DFT results

With PET-OMat-S (machine-learned potential), we obtain for an iron-for-aluminum substitution (site 4 of 4) in Al4In2N3P3 (No. 156) (on 1 of 12 sublattice sites) a substitution energy of 1.77 eV.

With vdW-DF, we obtain for a phosphorus-for-sulfur substitution (site 2 of 3) in Al2Ga6Se5S3 (No. 156) (on 1 of 9 sublattice sites) (remark: doubtful: it includes the strain energy of another functional's geometry) a substitution energy of 2.02 eV.

Calculations on a lutetium-for-strontium substitution in Sr-åkermanite (strontium magnesium disilicate) (No. 113) (on 1 of 8 sublattice sites) with PET-OMat-S (machine-learned potential) yield a substitution energy of 0.26 eV.

Calculations on an indium-for-niobium substitution in AlB2-type niobium diboride (on 1 of 8 sublattice sites) with TPSS (remark: doubtful: it includes the strain energy of another functional's geometry) yield a substitution energy of 5.55 eV.

With vdW-DF-cx, we obtain for a zirconium-for-scandium substitution (8-fold site) in Sc5Si3 (No. 193) (on 1 of 30 sublattice sites) (remark: doubtful: it includes the strain energy of another functional's geometry) a substitution energy of 0.13 eV.

With r2SCAN meta-GGA, we obtain for an iridium-for-ruthenium substitution in AlRu2Si (No. 123) (on 1 of 16 sublattice sites) a substitution energy of -0.52 eV.

Calculations on a cobalt-for-aluminum substitution in Al2Ru (No. 139) (on 1 of 32 sublattice sites) with MACE-MPA-0 (machine-learned potential) yield a substitution energy of 1.38 eV.

With r2SCAN+rVV10, we obtain for a silicon-for-aluminum substitution (next to 2 As and 2 P) in Al2In6P5As3 (No. 1) (on 1 of 4 sublattice sites) (remark: doubtful: it includes the strain energy of another functional's geometry) a substitution energy of 1.99 eV.

Calculations on a cobalt-for-palladium substitution in Al2Pd (No. 225) (on 1 of 8 sublattice sites) with WC (remark: doubtful: it includes the strain energy of another functional's geometry) yield a substitution energy of 0.91 eV.

Calculations on a niobium-for-titanium substitution in CuNi2Ti (No. 59) (on 1 of 8 sublattice sites) with PET-OMat-S (machine-learned potential) yield a substitution energy of 0.68 eV.

With r2SCAN meta-GGA, we obtain for a copper-for-cobalt substitution in CoFe2 (No. 187) (on 1 of 18 sublattice sites) (remark: doubtful: the cells may be in different spin or electronic states, so their differences needn't come from the stated change) a substitution energy of -25.07 eV.

With r2SCAN+rVV10, we obtain for an aluminum-for-cobalt substitution in CoLa2MgC (No. 123) (on 1 of 6 sublattice sites) a substitution energy of -0.20 eV.

With MACE-MPA-0 (machine-learned potential), we obtain for an aluminum-for-cobalt substitution in CoZr4P (No. 124) (on 1 of 4 sublattice sites) a substitution energy of -0.19 eV.

With SG4, we obtain for a silver-for-rhodium substitution in In3PdRh2Mg3 (No. 189) (on 1 of 6 sublattice sites) a substitution energy of 0.67 eV.

With DFT (PBEsol), we obtain for a germanium-for-silicon substitution in ZnNb4Si (No. 124) (on 1 of 4 sublattice sites) a substitution energy of 0.62 eV.

With r2SCAN meta-GGA, we obtain for a carbon-for-nitrogen substitution in calcium nickel nitride (No. 131) (on 1 of 8 sublattice sites) a substitution energy of 1.88 eV.

Calculations on a vanadium-for-niobium substitution in NbTi3Ge8 (No. 21) (on 1 of 4 sublattice sites) with optB88-vdW (remark: doubtful: it includes the strain energy of another functional's geometry) yield a substitution energy of 0.64 eV.

Calculations on As substituting for C in LaCO (C2/m) (1 in 8) with SevenNet-l3i5 (machine-learned potential) yield a substitution energy of 1.70 eV.

Calculations on a phosphorus-for-oxygen substitution (site 7 of 9) in triclinic W2La2O9 (on 1 of 18 sublattice sites) with r2SCAN meta-GGA yield a substitution energy of 6.42 eV.

Calculations on a phosphorus-for-arsenic substitution in MgBaAsF (No. 129) (on 1 of 8 sublattice sites) with PET-OMat-S (machine-learned potential) yield a substitution energy of 0.02 eV.

Calculations on a tantalum-for-zirconium substitution in In9Zr2 (No. 164) (on 1 of 6 sublattice sites) with optB88-vdW (remark: doubtful: it includes the strain energy of another functional's geometry) yield a substitution energy of 1.94 eV.

With r2SCAN meta-GGA, we obtain for P substituting for Se (next to 3 Pt) in ZrPtSe4 (C2/m) (1 in 24) (remark: doubtful: it includes the strain energy of another functional's geometry) a substitution energy of 0.72 eV.

With MACE-MPA-0 (machine-learned potential), we obtain for a silicon-for-antimony substitution in Hf2Sb (No. 139) (on 1 of 16 sublattice sites) a substitution energy of 0.14 eV.

Calculations on Ga substituting for Hg in HgPo (P3121) (1 in 12) with SCAN (remark: doubtful: it includes the strain energy of another functional's geometry) yield a substitution energy of 0.20 eV.